First-principles data

r2SCAN meta-GGA predicts that SnTi2O6 (P-31m) has a hole conductivity effective mass (directional harmonic mean) of 1.366 m0.